GFN1-xTB (tight binding) gives CuAu-ordered InGaP2 (P-4m2) (-2% biaxial strain in the (001) plane) a total energy per atom referenced to zero strain of 6.010 meV atom⁻¹ and a direction-averaged in-plane stress σip (positive for tension) of -2.037 GPa.

GFN1-xTB (tight binding) predicts that InN (-1.2% biaxial strain in the (0001) plane) has a total energy per atom referenced to zero strain of 2.096 meV atom⁻¹ and a direction-averaged in-plane stress σip (positive for tension) of -1.633 GPa.

LDA gives 3R-CuGaO2 (+3.6% uniaxial strain along [0001]) a total energy per atom referenced to zero strain of 19.16 meV atom⁻¹ and a uniaxial stress (tension positive) of 15.98 GPa.

PET-MAD-S 1.6 (machine-learned potential) gives cubic KTaO3 (+1.5% biaxial strain in the (001) plane) a total energy per atom referenced to zero strain of 7.506 meV atom⁻¹ and a direction-averaged in-plane stress σip (positive for tension) of 6.151 GPa.

LDA predicts that marcasite-type FeSe2 (+2% uniaxial strain along [001]) has a total energy per atom referenced to zero strain of 4.272 meV atom⁻¹ and a uniaxial stress (tension positive) of 4.562 GPa.

PET-OMat-S (machine-learned potential) predicts that nickeline (NiAs) (P6_3/mmc) (-1% biaxial strain in the (11-20) plane) has a total energy per atom referenced to zero strain of 1.591 meV atom⁻¹ and a direction-averaged in-plane stress σip (positive for tension) of -1.786 GPa.

PBEsol predicts that β-Mg2Si (+3% uniaxial strain along [001], other dimensions held) has a total energy per atom referenced to zero strain of 6.214 meV atom⁻¹ and a uniaxial stress (tension positive) of 3.364 GPa.

PET-MAD-S 1.6 (machine-learned potential) predicts that blue gold (AuIn2) (+3% biaxial strain in the (111) plane) has a total energy per atom referenced to zero strain of 9.647 meV atom⁻¹ and a direction-averaged in-plane stress σip (positive for tension) of 2.173 GPa.